First-principles data

formula; system; theory; remark; result
CF₃C(O)₂CHC(CF₃)O(a) → CHC(CF₃)O(a) + CF₃C(O)O(a) on the iridium (211) surface; -; optB88-vdW//rev-vdW-DF2; the same calculation in rev-vdW-DF2 missed its lab check; activation barrier from the adsorbed reactant 0.35 eV
the reaction SiClF* → SiCl* + F* on Ni/Si-terminated NiSi(111); -; optB88-vdW//rev-vdW-DF2; "the same calculation in rev-vdW-DF2 missed its lab check; the surface itself rearranges"; activation barrier from the adsorbed reactant 0.52 eV
bond cleavage in CHCHC* yielding CHCC* + H* on ε-TaN(101̄1) terminated by N atoms; -; rev-vdW-DF2; "this method missed its lab check; a much lower path may exist"; activation barrier from the adsorbed reactant 1.71 eV
the reaction Al(CH3CH(CH2)CH3)F2* → Al(CH3CH(CH2)CH3)F* + F* on Al-terminated γ-TiAl(110); -; RPBE//rev-vdW-DF2; -; "activation barrier from the adsorbed reactant 0.58 eV; energy of the transition state relative to the gas-phase reactant -0.58 eV"
loss of one H atom from adsorbed CCCCHO to the Ru(101̄1) surface, leaving CCCCO* and H*; -; RPBE//rev-vdW-DF2; -; activation barrier from the adsorbed reactant 0.70 eV
loss of one H atom from adsorbed CCHCHC(CH)CHC to the Rh(111) surface, leaving CCHCHC(C)CHC* and H*; -; RPBE//rev-vdW-DF2; -; activation barrier from the adsorbed reactant 0.30 eV
the reaction Mo(C2H5)F2* → MoF2* + C2H5* on Mo(110); -; rev-vdW-DF2; this method missed its lab check; activation barrier from the adsorbed reactant 0.36 eV
the reaction SiH3OCH(CH2N(CH3)2)(CH3)* → dmap* + SiH3* on Si-terminated NiSi2(111); dmap: 1-dimethylamino-2-propoxide; optB88-vdW//rev-vdW-DF2; "the same calculation in rev-vdW-DF2 missed its lab check; it probably has a faster way to split"; "activation barrier from the adsorbed reactant 0.57 eV; energy of the transition state relative to the gas-phase reactant -0.46 eV"